First-principles data

When a vacancy on the Ge site near the interface of SiO2 and relaxed Si0.25Ge0.75 (001) (3.3 Å into Si0.25Ge0.75 from interface no. 2, site having 3 Ge and 1 Si atoms as bonding partners) is calculated with r2SCAN (remark: one site in one model; shallow levels aren't counted; a nearby site is lower; a lower state of another sort isn't counted), the thermodynamically stable charge state for EF at the Si0.25Ge0.75 valence band maximum is -1 e and the charge state with the lowest formation energy for EF at the CBM of Si0.25Ge0.75 is -2 e.